formula  space group  functional  result
Na4OBrI  I4mm  PBEsol  VRH shear modulus G 13.01 GPa; E_Hill 33.06 GPa; C11 49.19 GPa; C12 13.29 GPa; C13 12.89 GPa
Sc2CrMn2Fe  C2/m  MACE-MPA-0 (machine-learned potential)  VRH shear modulus G 46.83 GPa; E_Hill 124.0 GPa; VRH Poisson's ratio 0.324; longitudinal wave velocity of the polycrystalline aggregate 5.538 km s⁻¹; isotropic aggregate V_S 2.824 km s⁻¹; Debye characteristic temperature from elastic data 386.3 K
RuPtCuAl3  I4/mmm  PET-MAD-S 1.6 (machine-learned potential)  VRH shear modulus G 87.76 GPa; E_Hill 223.4 GPa; maximum zone-centre vibrational frequency of the computational cell 389.6 1/cm; VRH Poisson's ratio 0.273; longitudinal wave velocity of the polycrystalline aggregate 5.565 km s⁻¹; isotropic aggregate V_S 3.110 km s⁻¹
Mo3W3Pt2  R32  PBEsol  VRH shear modulus G 100.2 GPa; E_Hill 271.0 GPa; C11 432.1 GPa; C12 218.7 GPa; C13 264.3 GPa; C33 387.3 GPa